Calculations on AlRbSb2 [Cm] with r2SCAN+rVV10 yield a formation energy per atom of -0.39 eV per atom.
With PBE0, we obtain for F6GeLiNa [P312] a formation energy per atom of -2.85 eV per atom.
With PBE0, we obtain for BaF6Sr2 [P-62m] a formation energy per atom of -4.01 eV per atom.
With GGA-PBE, we obtain for CsAgCl2 [Fddd] a formation energy per atom of -1.25 eV per atom.
With r2SCAN+rVV10, we obtain for As4Mg7Se6Zr3 [R3m] (nonmagnetic calculation) a formation energy per atom of -1.35 eV per atom.
Calculations on CsSe5Ta [C2221] (nonmagnetic calculation) with r2SCAN+rVV10 yield a formation energy per atom of -0.70 eV per atom.
Calculations on Bi2ClO4Tm [P4/mmm] with r2SCAN+rVV10 yield a formation energy per atom of -2.33 eV per atom.
With r2SCAN meta-GGA, we obtain for Mo3P5 [P-6m2] a formation energy per atom of -0.59 eV per atom.
Calculations on Hf2N3Nb2 [R-3m] (nonmagnetic calculation) with r2SCAN meta-GGA yield a formation energy per atom of -1.47 eV per atom.
With GGA-PBE, we obtain for N6ThW2Y [Imm2] a formation energy per atom of -1.03 eV per atom.
With r2SCAN meta-GGA, we obtain for La2N3Re [Immm] a formation energy per atom of -1.16 eV per atom.
With r2SCAN meta-GGA, we obtain for LiCo2CrS4 [R-3m] a formation energy per atom of -0.86 eV per atom.